Calculated properties

Q: What does WC give for BAl2PAs2 (Imm2)?
A: The hole mass (harmonic mean over directions) is 0.249 m_e.

Q: What does DFT-PBE give for CdZnSSe (Pmm2) (+2% biaxial strain in the (010) plane, other dimensions held) (remark: doubtful)?
A: The static dielectric constant is 11.7.

Task: estimate the DFT-PBE result for tetragonal InBSb₂ (No. 115) (-1% biaxial strain in the (001) plane).
Answer: calculated band gap 0.00 eV

Q: What does DFT-PBEsol give for a sheet of MgPbO₂ (+2% biaxial strain in its plane)?
A: The mean distance to the nearest neighbour is 2.160 Å, the height between the outermost atoms is 10.52 Å, the shortest distance from O to its first shell of neighbours is 2.025 Å and the longest distance from O to its first shell of neighbours is 2.336 Å.

Q: What does PET-MAD-S 1.6 (machine-learned potential) give for orthorhombic Ba₂SnTiSe₆ (No. 25)?
A: The formation energy is -1.40 eV per atom.

Task: estimate the GLLB-SC result for trigonal Ti₂Si₃C₅ (No. 156) (at 8 GPa).
Answer: mean electron effective mass 0.79 electron masses

Task: estimate the PBE0@PBE result for Al4P2AsSb (Pmm2).
Answer: calculated band gap 1.76 eV

Task: estimate the PET-OMat-S (machine-learned potential) result for orthorhombic CaVAsBr (No. 25).
Answer: volume 25.8 Å³ per atom

Task: estimate the DFT-PBE result for orthorhombic BaSrZrTiO₆ (No. 47).
Answer: longest distance from Sr to its first shell of neighbours 2.887 Å

Q: What does DFT-PBEsol give for HfZr2TiO8 (Cmm2) (+1.6% biaxial strain in the (001) plane)?
A: The volume is 12.3 Å³ per atom.

Task: estimate the PBE+U result for triclinic Li₆FeB₄O₁₀ (No. 2).
Answer: largest spin moment on one atom 3.750 μB

Task: estimate the DFT-PBEsol result for RbYCdN2 (P222).
Answer: calculated band gap 0.31 eV

Q: What does DFT-PBE give for rhombohedral Mg₂ZrSiO₆ (No. 146)?
A: The elastic constant C33 is 213.8 GPa, the elastic constant C44 is 77.12 GPa, the Poisson's ratio (Hill average) is 0.256, the longitudinal speed of sound in a polycrystal is 7.892 km/s, the transverse speed of sound in a polycrystal is 4.521 km/s and the elastic Debye temperature is 688.2 K.

Q: What does DFT-PBEsol give for tetragonal Ta₂Si (No. 140) (+3% biaxial strain in the (100) plane)?
A: The lattice constant c is 5.189 Å, the density is 13.20 g/cm³, the mean distance to the nearest neighbour is 2.621 Å, the shortest distance from Si to its first shell of neighbours is 2.594 Å, the longest distance from Si to its first shell of neighbours is 2.652 Å and the strain normal to the (100) plane is -2.645 %.
When unstrained Ta2Si (C16, I4/mcm) is measured, a = 6.142, c = 5.029 Å and the density is 13.5 g/cm³ (calculated from lattice constants).

Q: What does SevenNet-l3i5 (machine-learned potential) give for rhombohedral VTaCSi (No. 160)?
A: The bulk modulus is 190 GPa.

Task: estimate the DFT-PBE result for GeSiO4 (Cmmm).
Answer: hole mass (harmonic mean over directions) 1.284 m_e